{"formula": "tetragonal VMoRu intermetallic", "sg": "P4/nmm", "case": "(100) surface plane, 7.5 Å thick film", "xc": "HSEsol", "remark": "doubtful: it includes the strain energy of another functional's geometry", "γ_surf [J/m2]": 3.40}
{"formula": "orthorhombic cadmium mercury oxide Cd2HgO3", "sg": "Imm2", "case": "(010) surface plane, 16.2 Å thick film", "xc": "PBEsol", "γ_surf [J/m2]": 0.77}
{"formula": "tetragonal hafnium aluminum carbide HfAlC2", "sg": "P4/mmm", "case": "(110) surface plane, 11.3 Å thick film", "xc": "HISS", "remark": "doubtful: it includes the strain energy of another functional's geometry", "γ_surf [J/m2]": 1.37}
{"formula": "CaAgGe2", "sg": "Pnma", "case": "(010) surface, 10.8 Å film", "xc": "r²SCAN", "γ_surf [J/m2]": 0.93}
{"formula": "orthorhombic SrCaGa2 intermetallic", "sg": "Amm2", "case": "(110) surface plane, 9.1 Å thick film", "xc": "PBEsol", "γ_surf [J/m2]": 0.70}
{"formula": "monoclinic strontium zirconium oxide Sr2Zr3O8", "sg": "C2/m", "case": "(110) surface plane, 5.6 Å thick film", "xc": "r²SCAN", "γ_surf [J/m2]": 1.08}
{"formula": "monoclinic Ba3Ag2Sn2 intermetallic", "sg": "C2/m", "case": "(010) surface plane, 7.4 Å thick film", "xc": "r²SCAN", "γ_surf [J/m2]": 0.66}
{"formula": "monoclinic rubidium nickel oxide Rb4NiO4", "sg": "C2/m", "case": "(010) surface plane, 12.7 Å thick film", "xc": "PBEsol", "γ_surf [J/m2]": 0.55}